- BaAgZn2Ga in Imm2: PBEsol lowest zone-center optical phonon frequency (negative if imaginary) 36.23 cm⁻¹
- Sn2PtTe6 in P-3m1: rev-vdW-DF2 G_VRH 13.25 GPa, E_VRH 36.09 GPa, C11 83.28 GPa, C12 33.40 GPa, C13 32.54 GPa, C33 46.53 GPa
- SrAgCuZn in R3m: HSEsol average volume per atom 22.4 A^3/atom
- Ni2MoWGe4Si4 in C222, keeping the Ti2MoWGe4Si4 lattice: LDA DOS near E_F (about ±0.4 eV) 0.673 states/eV per atom